DFT results

1. Ba3AcAl8 (Pmma), N_i defect: r2SCAN interstitial nitrogen binding energy 2.18 eV, ΔV_rel(N_i) 9.5 Å^3, change in the cell's net magnetic moment due to a single nitrogen interstitial 0.00 Bohr magnetons
2. Hf3Ni2Si3 (Cmcm), N_i defect: r2SCAN (remark: in a cell of 32 atoms) interstitial nitrogen binding energy 1.47 eV, ΔV_rel(N_i) 6.5 Å^3
3. LiSc4Al3 (P4/mmm), N_i defect: r2SCAN (remark: in a cell of 16 atoms) interstitial nitrogen binding energy 3.63 eV, ΔV_rel(N_i) 2.2 Å^3
4. Mg3Si2 (P4/mbm), interstitial N: r2SCAN interstitial nitrogen binding energy 0.99 eV, ΔV_rel(N_i) 5.0 Å^3, change in the cell's net magnetic moment due to a single nitrogen interstitial 0.00 Bohr magnetons